First-principles data

the homogeneous gas reaction in which Co(CH$_{2}$CHCH$_{2}$)(CO)$_{3}$ and BH$_{3}$ swap ligands to yield CoH(CO)$_{3}$ and BH$_{2}$CH$_{2}$CHCH$_{2}$ was studied in ωB97X-D3(BJ), where its length of the new cobalt–hydrogen bond in the first reaction product equals 1.50 Å, its Mayer's bond order for the new cobalt-hydrogen bond in the first-listed product equals 0.70, its partial atomic charge (Hirshfeld) on Co in product 1 equals -0.07 e, its length of the new boron–carbon bond in the second reaction product equals 1.57 Å, its BO_Mayer(B–C) of the new bond in product 2 equals 1.07 and its charge on the boron centre in the second product by Hirshfeld partitioning equals 0.10 e.
Within RPBE//rev-vdW-DF2, the surface step IrCl₃* + Zn* → IrCl₂* + ZnCl* on the (111) face of iridium (remark: the saddle is only one stage's, and another may be higher; DFT didn't follow the whole path) is found to have an activation energy relative to the separately adsorbed reactants of 0.12 eV.
Within transition-state theory on optB88-vdW//r2SCAN+rVV10, tetrakis(dimethylamido)hafnium adsorbed on hydroxylated monoclinic ZrO2(-111), with 4.5 bridging OH per nm² (1.33 nm² cell) (remark: not checked against measurements; includes a rearrangement of the surface) is found to have a molecular desorption activation energy from the local Arrhenius slope at 250 °C of 2.59 eV, a lg(k$_{des}$/s⁻¹), molecular desorption, T = 150 °C of -5.6, a lg(k$_{des}$/s⁻¹), molecular desorption, T = 250 °C of 0.3, a lg(k$_{des}$/s⁻¹), molecular desorption, T = 350 °C of 4.3 and a lg(k$_{des}$/s⁻¹), molecular desorption, T = 450 °C of 7.2.
The Si self-interstitial (Si$_\text{i}$) in 4H-CSi (4H polytype, charge -2, C1 symmetry, local vibrational mode: the 2nd highest of 4 found about its light atoms, mostly of atoms other than the defect's Si) was studied in PBEsol at r2SCAN's lattice (remark: further local modes may be missing; may lie within the host's longitudinal optical band), where its ν$_{harm}$ equals 946 cm^-1.
the gas-phase dissociative ionization e⁻ + SnH2(py) → SnH2 + pyridine⁺ + 2 e⁻ (py: pyridine) was studied in CCSD(T)//ωB97X-D3(BJ) (remark: not checked against measurements), where its thermodynamic threshold energy at 0 K equals 10.14 eV.
the O-site Cl dopant in amorphous InGaZnO (In/Ga/Zn = 2/3/1) (averaged over sites, E$_{F}$ = CBM, ½Cl$_{2}$ and ½O$_{2}$ references) was studied in HSE06 (relaxed in HSE06) (remark: a learned potential made the glass; not checked against measurements), where its formation energy in charge state +1 equals 2.24 eV.
Interstitial F (F$_\text{i}$) diffusion in cubic NTi (#225) (at the energy maximum along the 3D migration pathway, 4 Ti and 2 N around F, host N pushed off regular sites) was studied in DFT-r2SCAN, where its ħω of F (softer of two modes perpendicular to the path, fixed host) equals 71 meV and its higher F vibrational frequency ħω normal to the jump path in a rigid host lattice equals 79 meV.
Within r2SCAN+rVV10, the reaction [S]* + Ta(NtBu)(NMe2)3 → NMe2* + [S]Ta(NtBu)(NMe2)2 (Ta(NtBu)(NMe2)3 = (tert-butylimido)tris(dimethylamido)tantalum) at a full inhibitor layer of butanethiol (bound by BuSH → C4H9* + S* + ½ H2; 2.7 per nm²), less one molecule per cell, on bare W(110) (1.48 nm² cell) (remark: not checked against measurements) is found to have a saddle-point energy relative to the isolated reactants of -0.53 eV, a transition-state energy relative to the adsorbed state of 0.57 eV and a reaction energy including product desorption, relative to the separated reactants of 2.78 eV.